First-principles data

| compound | space group | system | method | remark | result |
|---|---|---|---|---|---|
| Ca₂AgSi₃ | Fmmm | structure optimized with r2SCAN, axes chosen so that c > b > a | LAK | - | Sharvin conductance per unit area through the (001) plane 0.0972 ×10¹⁵ S/m²; Sharvin conductance per unit area through the (100) plane 0.137 ×10¹⁵ S/m²; Sharvin conductance per unit area through the (010) plane 0.0783 ×10¹⁵ S/m²; Sharvin conductance per unit area through the (110) plane 0.110 ×10¹⁵ S/m²; Sharvin conductance per unit area through the (101) plane 0.126 ×10¹⁵ S/m²; Sharvin conductance per unit area through the (011) plane 0.0888 ×10¹⁵ S/m² |
| Mo(110) + 3.6 Cl/nm² (adsorbed on the bare surface) | - | 0.84 nm² surface cell | RPBE//r2SCAN+rVV10 | r2SCAN+rVV10 missed its lab check on level shifts | E_vac − E_F 4.32 eV; change in work function from the unmodified surface -0.06 eV |
| Si (silicon) | Fd3̄m | pure shear stress on the (001) plane in the [110] direction | r²SCAN | - | strain normal to the shear plane at 1.4% shear strain 0.0 %; strain normal to the shear plane at 3.5% shear strain 0.1 %; strain normal to the shear plane at 7% shear strain 0.3 %; strain normal to the shear plane at 10.5% shear strain 0.8 %; strain normal to the shear plane at 14% shear strain 1.3 %; strain normal to the shear plane at 17.5% shear strain 1.7 % |
| W (110), bare | - | reaction [C5H4N]* + Hf(NMe2)4 → NMe2* + [C5H4N]Hf(NMe2)3* (Hf(NMe2)4 = tetrakis(dimethylamido)hafnium) at a full inhibitor layer of pyridine (bound by pyridine → C5H4N* + ½ H2; 4.7 per nm²), in-plane cell area 1.48 nm², pressure of the gas 10 Pa | transition-state theory on r2SCAN+rVV10 | not checked against measurements; from a constrained structure, not a true saddle; the final products' energy is unknown; with estimated vibrations | log10 of the net turnover frequency in s⁻¹ at 150 °C, neglecting competing reactions -47.6; log10 of the net turnover frequency in s⁻¹ at 250 °C, neglecting competing reactions -39.8; log10 of the net turnover frequency in s⁻¹ at 350 °C, neglecting competing reactions -34.5 |
| 180° domain wall on (101̄0) in R3c LiNbO₃ | - | X domain wall under a biaxial strain of -3% normal to the polar axis | GGA-PBEsol | not checked against measurements | DW energy 182 mJ/m²; areal energy barrier for rigid domain-wall motion by one step 33.4 mJ/m²; polarization difference across the domain wall 174.4 μC/cm² |
| aqueous oxidation of the Si-Si bond of Si(OH)-Si at a corner of a ten-atom cage cut from silicon and capped with H, as on a (111) face (a cluster model of silicon) by peracetic acid | - | explicit solvation by 3 extra waters, 1 molar etchant, oxidation in more than one elementary step | ωB97M-V/SMD//B3LYP-D4 | this method missed its lab check | free energy of activation ΔG_act (25 °C, max. rise from reactants or any prior minimum) 88.8 kJ mol⁻¹; log10(k_Eyring/s⁻¹) per bond at 25 °C with 1 mol/L etchant -2.8; log10 of the bimolecular Eyring rate constant per bond (L mol⁻¹ s⁻¹, 25 °C, dilute limit) -2.8 |
| wurtzite AlN with 6.25% Zn and 2.08% Mo on the cation sublattice | - | zero stress, single Al₄₄Zn₃MoN₄₈ SQS, homogeneous polarization switching via the nonpolar h-BN-like phase | HSE06 on r2SCAN+rVV10 geometries | not checked against measurements | energy barrier for polarization reversal 206.4 meV per formula unit |
| the reaction Ru(dmbd)(CO)3* + O* → Ru(CH3C(CH)C(CH2)CH3)(CO)3* + OH* on Ru(10-15) | - | dmbd: 2,3-dimethylbutadiene | harmonic transition-state theory on RPBE//rev-vdW-DF2 | only an estimate, as no saddle converged | log10(k_f/s⁻¹) at 200 °C, per site at unit coverages -5.1; log10(k_f/s⁻¹) at 300 °C, per site at unit coverages -1.7; log10(k_f/s⁻¹) at 400 °C, per site at unit coverages 0.7; log10 k_b (s⁻¹ per site, unit coverages) at 300 °C -14.1 |
| amorphous InGaZnO₄ | - | O atom (bonded to 1 In, 1 Ga and 2 Zn; 3.90 Å from the defect) at interstitial H (charge -1; as H on metal; nearest metals Zn at 1.7 Å, Zn at 1.8 Å, Ga at 3.0 Å, Ga at 3.0 Å and Zn at 3.2 Å) | r²SCAN | not checked against measurements; a learned potential made the glass; usually not the lowest form at this charge; without the cell's charged background, about 0.2 eV higher per unit of positive charge; with the core hole its sign may differ | O 1s binding energy shift without final-state effects, relative to the O average in the defect-free film 0.33 eV; initial-state chemical shift of the O 1s XPS binding energy from the same atom's defect-free value -0.22 eV |
| ZrSi (zirconium monosilicide) | Cmcm | 0.2 at% Zr above stoichiometry | RPBE + transition-state theory with r2SCAN vibrations | the same calculation in r2SCAN missed its lab check on diffusion in compounds; a lower path may exist | activation energy for net-transport (non-tracer) diffusion of Si along the c axis at 300 °C 1.01 eV; log10 of the mass-transport (non-tracer) diffusion coefficient of Si along the c axis in cm²/s at 100 °C -17.1; log10 of the mass-transport (non-tracer) diffusion coefficient of Si along the c axis in cm²/s at 300 °C -12.3; log10 of the mass-transport (non-tracer) diffusion coefficient of Si along the c axis in cm²/s at 400 °C -11.0 |
| amorphous SiO₂ surface with OH at an areal density of 4.1 nm⁻² | - | C atom (in C3H7Cl2Si; bonded to 3 H and C) of the adsorbed product of the step O-H* + Si(nPr)Cl3 → O-Si(nPr)Cl2* + HCl, 0.69 nm⁻² coverage | HSE06 ΔSCF on r2SCAN+rVV10 geometries | not checked against measurements; one small patch, and a learned potential made the glass; the surface is metastable, as it has a lower form; the product may have lower forms | core-level C 1s binding-energy shift (relative to C bonded to 3 H and C in gaseous Si(nPr)Cl3) -0.71 eV |
| an O vacancy in amorphous In-Ga-Zn oxide (In:Ga:Zn = 2:1:3) | - | 162-atom sample no. 6 | HSE06 (relaxed in HSE06) | a learned potential made the glass; not checked against measurements | migration energy for long-range transport measured from the global-minimum site, charge state +2 1.30 eV |
| gas-phase reaction AlH2Cl → AlCl + H2 | - | - | transition-state theory on ωB97M(2)//PBE0-D3(BJ) with Lindemann falloff | the same calculation in ωB97M-V missed its lab check on main-group rates; the program warned about an electronic state | log10 of the rate constant in s⁻¹ at 300 °C in 100 Pa of N₂ -18.6 |
| reaction cyclo[CH2CH2CH2CHCHCH]* → chd* + H* on Si-terminated C49-TiSi2(021) (axes a < c < b) | - | chd: 1,3-cyclohexadiene | harmonic transition-state theory on rev-vdW-DF2 | this method missed its lab check on barriers; the surface itself rearranges | log10 of the rate constant of the forward reaction in s⁻¹ at 200 °C 3.2; log10 of the rate constant of the forward reaction in s⁻¹ at 300 °C 5.1; log10 of the rate constant of the forward reaction in s⁻¹ at 400 °C 6.5 |
| IrO₂ (iridium dioxide) | P4₂/mnm | Ru on the O site | r²SCAN | not checked against measurements | dissolution energy of Ru with bulk Ru and O₂ as reference states 6.49 eV |
| Rh | Fm-3m | free-standing 1.76 nm thick (111) film, 8 atomic layers, with 8 O atoms/nm² adsorbed in an ordered layer on the top face, 300 K, current along [10-1] | r²SCAN | not checked against measurements; magnetic here, unlike the bulk, perhaps spuriously; functionals differ widely on its moments | ballistic electrical conductance per unit transverse length 34.3 G₀/nm; Sharvin conductance per unit cross section G_Sh/A 1.51 ×10¹⁵ S/m²; ballistic conductance per unit area relative to bulk 0.653; conductivity ratio σ/σ_bulk assuming equal, constant relaxation times 0.446; majority-spin fraction of the ballistic conductance 50 % |
| the gas-phase reaction [Al(iPr)3]2 → 2 Al(iPr)3 | - | - | r2SCAN-D4//PBE0-D3(BJ) | - | reaction enthalpy for dissociation at 298 K 92.0 kJ mol⁻¹ |
| free-standing (100)-cut membrane of rutile-structured TiO₂ (P42/mnm) comprising 6 cationic layers | - | (2×2) cell, 3 HF(ads)/54 Å² on each side | r2SCAN+rVV10 | not checked against measurements | average bond length of surface F bonded to 1 cation 1.82 Å; average atoms-in-molecules (AIM) charge per surface F atom bonded to 1 cation -0.66 e; average bond length of 2-fold coordinated surface F 2.00 Å; average Bader charge of 2-fold coordinated surface F -0.73 e; average bond length of 2-fold coordinated surface O 1.83 Å; average Bader charge of 2-fold coordinated surface O -1.03 e |
| splitting in aqueous solution, by the F⁻ anion with the NH₄⁺ cation, of the Si–N bond in the Si(NH₂)₃-N(SiH₃)₂ cluster used to model silicon nitride | - | associative mechanism, 3 additional explicit waters, preformed etchant complex at 1 mol/L | ωB97M-V/C-PCM//B3LYP-D4 | this method missed its lab check; probably overstates the barrier, as another protonated group would leave first; ωB97M-V's Si-N barriers are far below those from measured etch rates | free energy of activation ΔG_act (25 °C, max. rise from reactants or any prior minimum) 71.3 kJ mol⁻¹; log₁₀(k_TST/s⁻¹) per bond (25 °C, [preassociated etchant] = 1 M) 0.3 |
| gas-phase dissociative ionization e⁻ + ZnEt(iBu) → Zn(iBu)⁺ + C2H5 + 2 e⁻ | - | - | B2GP-PLYP-D3(BJ)//ωB97X-D3(BJ) | not checked against measurements | thermodynamic energy threshold E_thr at 0 K 9.46 eV |
| the reaction CHCHCCH* → CHCCH* + CH* on Si-terminated hexagonal MoSi2(10-11) | - | - | rev-vdW-DF2 | - | r‡(C–C), breaking bond 2.28 Å; magnitude of the TS imaginary frequency with the slab atoms held fixed 269 cm^-1; q_Bader(ads) at the TS -3.98 e; zero-point energy contribution to the forward activation barrier -0.12 eV |
| cubic indium(III) oxide | - | Al on the In site, In site in a shell of 6 O, mean radius 2.19 Å, charge states +1 and 0 with net moments of 1 μB and 0 μB respectively, the 0 state being metastable | r²SCAN | from an extrapolated curve; such barriers missed their lab check, and real ones can be far lower | Marcus electron-capture barrier, q = +1 0.20 eV |
| GaN (gallium(III) nitride) | P6₃mc | hexagonal wurtzite, (0001)[11̄00] shear superimposed on a constant hydrostatic tensile preload of 2 GPa, other stresses relaxed, stress and strain zeroed after preloading | r²SCAN | - | shear force per unit deformed area at 21% shear strain 17.2 GPa; shear force per unit deformed area at 24.5% shear strain 19.0 GPa; shear force per unit deformed area at 28% shear strain 20.3 GPa; shear force per unit deformed area at 31.5% shear strain 21.2 GPa; shear force per unit deformed area at 33.4% shear strain 21.5 GPa; shear force per unit deformed area at 35% shear strain 21.3 GPa |
| single gas-phase pair of neutral B and Si atoms | - | interaction energy as a fraction of the bare internuclear repulsion, lowest state identified | scalar-relativistic r2SCAN | not checked against measurements | screening function Φ(R = 0.07 Å) 0.634; screening function Φ(R = 0.1 Å) 0.539; screening function Φ(R = 0.125 Å) 0.474; screening function Φ(R = 0.15 Å) 0.420; screening function Φ(R = 0.2 Å) 0.341; screening function Φ(R = 0.25 Å) 0.284 |